GGA-PBEsol run on Co4Mn2SiGe (P4/mmm, No. 123) finished: mass density = 8.411 g/cm3, avg. NN distance rNN = 2.418 Å, average distance d_avg from Si to the 8 nearest atoms = 2.408 Å, average distance d_avg from Ge to the 8 nearest atoms = 2.448 Å
HSE run on In3AuZr4 (P4/mmm, No. 123), Ta_Zr center (next to 8 In and 4 Zr), substitution level 1/16 finished: D(E) averaged from about 0.4 eV below to about 0.4 eV above EF = 0.512 states/eV per atom
r²SCAN+rVV10 run on Cd5S4Se(100) (I-4, No. 82), 13.9 Å thick film finished: surface formation energy = 0.92 J/m²
HSE run on YZrN2 (R-3m), Ti substituting for Zr, 1 in 7 finished: D(E) averaged from about 0.4 eV below to about 0.4 eV above EF = 0.197 states/eV per atom
PET-OMat-S (machine-learned potential) run on Co5Ru2 (R-3m, No. 166) finished: cell volume per atom = 12.0 Å^3/atom
r²SCAN run on ZnHgBe2Se4 (Cm, No. 8) finished: cell volume per atom = 21.4 Å^3/atom
rVV10 run on Y2CI2 (P-3m1, No. 164), neutral V_C center, cell size N_atoms = 45 finished: theoretical maximum bandgap in the neighbourhood of the Fermi energy = 0.502 eV, theoretical energy of the lowest unoccupied state relative to the highest occupied state = 0.000 eV
HSE06+D3(BJ) run on HfZrTi2Se8 (C2/m), sheet, 1 layer finished: theoretical smallest valence-to-conduction band gap at the same k-point = 0.591 eV
r²SCAN run on rutile NiF2 (P42/mnm), In substituting for Ni, 1 in 8 finished: ΔE_sub = 0.67 eV
MACE-MPA-0 (machine-learned potential) run on Nb5Ta2 (I4/mmm, No. 139) finished: formation energy per atom = 0.00 eV/atom
r²SCAN+SOC run on NiCuLaGe2 (Cmme, No. 67), Si_Ge center (5-fold site), substitution level 1/12 (remark: doubtful: it includes the strain energy of another functional's geometry) finished: ΔE_sub = -0.01 eV
HSE run on GaRaAs(11-20) (P3m1, No. 156), 8.7 Å thick film finished: EA = 2.64 eV